Calculated properties

| formula | system | method | remark | result |
|---|---|---|---|---|
| aminated monoclinic HfO2(001), with 3.8 bridging NH2 and 3.8 bridging OH per nm², then modified (added HCl: 1.9 per nm²) | recoil ejection of HfCl from the surface, one trajectory at a recoil energy of 25.11 eV, collective outward-normal kick to HfCl including bridging ligands, 6 Hf-O and 1 Cl-Hf surface bonds, Hf 3.18 Å below the highest atom, 1.06 nm² cell, 0 K | r2SCAN molecular dynamics | may be off, as the trajectory didn't conserve energy well | change in potential energy ΔU at t = 369.41 fs 18.63 eV; change in potential energy ΔU at t = 423.79 fs 18.31 eV; change in potential energy ΔU at t = 479.97 fs 17.70 eV |
| clean Pt(111) surface | recoil ejection of Pt from the surface, kick 25° from the outward normal at a random open azimuth to the outermost Pt atom with 9 Pt-Pt bonds to the surface, 0.80 nm² cell at 0 K, single trajectory after a 10.52 eV recoil | r2SCAN molecular dynamics | - | change in potential energy ΔU at t = 163.2 fs 6.32 eV; change in potential energy ΔU at t = 206.59 fs 6.96 eV; change in potential energy ΔU at t = 263.84 fs 7.38 eV |
| bare p(2×2) buckled-dimer (100) surface of germanium modified by adding 6.3 HF per square nanometer | recoil ejection of GeF2 from the surface, GeF$_{2}$ group with 2 Ge–Ge bonds to the solid and its Ge at 3.38 Å below the outermost atom, launched as a whole with 3.928 eV along the outward normal, 1.28 nm² surface cell, T = 0 K, single trajectory | r2SCAN molecular dynamics | - | change in potential energy ΔU at t = 20.8 fs 0.65 eV; change in potential energy ΔU at t = 43.3 fs 1.62 eV; change in potential energy ΔU at t = 76.3 fs 2.61 eV; change in potential energy ΔU at t = 142.3 fs 3.34 eV; change in potential energy ΔU at t = 239.8 fs 3.12 eV; change in potential energy ΔU at t = 314.8 fs 2.53 eV |
| Si(111) bearing one H on each top Si atom, 5.2 per nm² of these then exchanged for F | one impact of a neutral 50 eV Ar atom, vertical incidence, aimed 0.1 Å from the highest Si, line passing 0.10 Å from an H at z = +1.5 Å and 0.10 Å from an Si at z = 0 (z up from the top), slab 0 K, depth below the host's top atom, negative above | r2SCAN molecular dynamics | one trajectory, not a mean | change in potential energy ΔU at t = 386 fs 12.98 eV |
| clean Ru(0001) surface | one impact of a neutral 50 eV Ar atom, normal incidence, impact parameters 0.77 Å to top-layer Ru and 1.30 Å to Ru at depth 2.0 Å, slab at 0 K, depth measured from the topmost host atom, positive inward | r2SCAN molecular dynamics | one trajectory, not a mean | change in potential energy ΔU at t = 0.8 fs -0.03 eV; change in potential energy ΔU at t = 5 fs -0.02 eV; change in potential energy ΔU at t = 9.2 fs 0.16 eV; change in potential energy ΔU at t = 13.4 fs 1.34 eV; change in potential energy ΔU at t = 17.8 fs 10.84 eV; change in potential energy ΔU at t = 22 fs 27.86 eV |
| pristine (100) facet of MgO | one impact of a neutral 25 eV Ar atom, incident along the normal, aimed at a point 0.1 Å from the highest Mg atom, on a line that passes 0.10 Å from Mg at the top and 0.09 Å from O 2.1 Å below the top, slab at 0 K, depths below the host's highest atom, negative above it | r2SCAN molecular dynamics | the total energy wasn't well conserved; one trajectory, not a mean | change in potential energy ΔU at t = 61.1 fs 16.24 eV; change in potential energy ΔU at t = 83.2 fs 12.39 eV; change in potential energy ΔU at t = 100.2 fs 10.06 eV; change in potential energy ΔU at t = 115.2 fs 9.46 eV; change in potential energy ΔU at t = 130.1 fs 8.80 eV; change in potential energy ΔU at t = 145.1 fs 8.68 eV |
| surface obtained by adding 5.6 H atoms per nm² to the bare (100) face of TiN | recoil ejection of NH2 from the surface, 0.71 nm² cell, 0 K, one simulation of a 4.055 eV kick along the outward normal to the whole NH$_{2}$ unit, which is anchored by 2 N-Ti bonds and whose N sits 0.71 Å below the top atom | r2SCAN molecular dynamics | - | change in potential energy ΔU at t = 8 fs 0.88 eV; change in potential energy ΔU at t = 16.95 fs 2.06 eV; change in potential energy ΔU at t = 30.45 fs 3.07 eV; change in potential energy ΔU at t = 48.45 fs 3.36 eV; change in potential energy ΔU at t = 70.95 fs 3.40 eV |
| clean W(110) dosed with 14.2 O atoms per nm² | one impact of a neutral 15 eV Ar atom, incident along the normal, aimed at a point 0.1 Å from the middle of the widest gap between the top atoms, on a line that passes 1.47 Å from O 1.2 Å above the top and 1.59 Å from O 1.2 Å above the top, slab at 0 K, depths below the host's highest atom, negative above it | r2SCAN molecular dynamics | one trajectory, not a mean | change in potential energy ΔU at t = 1.3 fs -0.03 eV; change in potential energy ΔU at t = 8.9 fs 0.15 eV; change in potential energy ΔU at t = 16.6 fs 1.53 eV; change in potential energy ΔU at t = 26.3 fs 6.59 eV; change in potential energy ΔU at t = 45.3 fs 10.91 eV; change in potential energy ΔU at t = 47.5 fs 10.65 eV |
| bare non-crystalline Al$_{2}$O$_{3}$ | one impact of a neutral 25 eV Ar atom, incident at 90° to the surface plane, undeflected path 0.83 Å from O and 1.21 Å from Al, respectively 1.5 and 1.9 Å beneath the highest host atom, depth positive below that atom, target temperature 0 K | r2SCAN molecular dynamics | one trajectory, not a mean; a learned potential made the glass | change in potential energy ΔU at t = 248.6 fs 8.95 eV |
| amorphous SiO$_{2}$ with 2.1 OSiMe3 and 2.1 OH groups per nm² | one impact of a neutral 50 eV Ar atom, perpendicular incidence, aimed 0.1 Å off the highest Si atom, path 1.55 Å from H (1.8 Å above the top) and 1.67 Å from H (1.9 Å above the top), substrate at 0 K, depths from the host's highest atom, positive downward, negative above | r2SCAN molecular dynamics | the total energy wasn't well conserved; one trajectory, not a mean; a learned potential made the glass | change in potential energy ΔU at t = 24.6 fs 24.72 eV; change in potential energy ΔU at t = 51.1 fs 17.73 eV; change in potential energy ΔU at t = 74.4 fs 25.33 eV; change in potential energy ΔU at t = 114.7 fs 29.76 eV; change in potential energy ΔU at t = 317.2 fs 18.92 eV |
| a-InGaZnO$_{4}$ with each replaced O exchanged for 2 F, 0.9 per nm², starting from the bare surface | recoil ejection of F from the surface, kick along the outward normal to the F atom, which has 1 F-In and 1 F-Ga bonds to the surface and is outermost, 1.16 nm² cell at 0 K, one trajectory after a recoil of 6.613 eV | r2SCAN molecular dynamics | a learned potential made the glass | change in potential energy ΔU at t = 6.74 fs 0.99 eV; change in potential energy ΔU at t = 14.35 fs 2.49 eV; change in potential energy ΔU at t = 21.78 fs 3.50 eV; change in potential energy ΔU at t = 32.32 fs 4.34 eV; change in potential energy ΔU at t = 44.68 fs 4.77 eV; change in potential energy ΔU at t = 58.57 fs 4.98 eV |
| GaN(0001) with 0.75 ML Cl (three per four top-layer Ga atoms) | recoil ejection of GaCl from the surface, 8.724 eV outward normal kick, whole GaCl moiety with shared ligands, anchored by 3 Ga-N, 1 Ga-Cl and 1 Cl-Ga bonds, Ga 2.12 Å below the highest atom, 1.05 nm² cell, 0 K, 1 trajectory | r2SCAN molecular dynamics | may be off, as the trajectory didn't conserve energy well | change in potential energy ΔU at t = 201.44 fs 6.34 eV; change in potential energy ΔU at t = 274.42 fs 6.71 eV; change in potential energy ΔU at t = 395.12 fs 6.79 eV; change in potential energy ΔU at t = 456.87 fs 6.38 eV |